Simulation summary

| compound | space group | system | functional | remark | formation energy E_f [eV] |
|---|---|---|---|---|---|
| In₄GaN₅ | #44 | neutral indium self-interstitial, pure-element reservoirs, 30-atom supercell | r2SCAN meta-GGA | - | 5.7 |
| Ba₅Sr₄ | #139 | neutral strontium monovacancy, barium-rich, 27 atoms/cell | OFR2 | doubtful: it includes the strain energy of another functional's geometry | 1.0 |
| ScTaRuIr | #216 | neutral scandium monovacancy, pure-element reservoirs, 32-atom supercell | DFT (PBEsol) | - | 2.3 |
| Ba2Ag4Zn3Ga | P-4m2 | neutral Ag vacancy (site 2 of 3), 30-atom cell, from the pure elements | r2SCAN+SOC | - | 0.6 |
| Hf₄S₅Se₃ | #156 | neutral sulfur monovacancy (site 1 of 5), pure-element reservoirs, 36-atom supercell | DFT-LDA | doubtful: it includes the strain energy of another functional's geometry | 4.2 |
| In₂PSb | #164 | neutral indium antisite on the phosphorus site (site 2 of 2), pure-element reservoirs, 36-atom supercell | HSE06 hybrid DFT | doubtful: it includes the strain energy of another functional's geometry | 0.7 |
| Ga7P6As | Cm | neutral As-on-P antisite (site 6 of 6), 28-atom cell, from the pure elements | PET-OMat-S+D3(BJ) (machine-learned potential) | - | 0.3 |
| W₂Se₃Te | #187 | neutral tellurium antisite on the selenium site (site 1 of 3), pure-element reservoirs, 36-atom supercell | vdW-DF2 | doubtful: it includes the strain energy of another functional's geometry | 1.2 |